First-principles data

MnCoCdSi in P4mm, +3.6% biaxial strain in the (100) plane / WC / net magnetic moment 0.65 μB per atom
SrPdNiAl5 in Imm2 / DFT-r2SCAN / lattice constant a 4.049 Å / lattice constant b 7.234 Å / lattice constant c 9.915 Å / density 4.433 g/cm³ / mean distance to the nearest neighbour 2.518 Å
Si5C2Sn3 in Cm, +2% uniaxial strain along [010] / DFT-r2SCAN / density of states within about 0.2 eV of the Fermi level 0.181 states/eV per atom
Ca2InGaN2 in P4mm / DFT-PBEsol / reflectance at 589 nm 29.75 % / refractive index at 589 nm 2.380 / extinction coefficient at 589 nm 1.459 / refractive index at 193 nm 1.346 / extinction coefficient at 193 nm 1.516
Ta2Ti5 in C2/m / DFT-PBEsol / volume 16.7 Å³ per atom
CuHgScTe3 in Cm / DFT-PBEsol / lowest optical phonon at the zone centre (negative if imaginary) 26.15 cm⁻¹
CrPd2Ni in I-4m2 / PBEsol+DMFT / calculated band gap 0.00 eV
K2Ga2As3 in P21/c / DFT-HSE06 / calculated smallest direct gap 1.830 eV / hole mass (harmonic mean over directions) 0.402 m_e
Nb2WAl in P4/mmm / RPA@r2SCAN / formation energy -0.12 eV per atom
Ag2InSbSe4 in Cmme / MS-B86bl / density of states within about 0.4 eV of the Fermi level 0.235 states/eV per atom
VCr7 in I4/mmm, at 6 GPa / DFT (LDA) / volume 10.8 Å³ per atom
Cs2RbTl3I6 in C2/m / DFT-HSE06 / calculated smallest direct gap 3.889 eV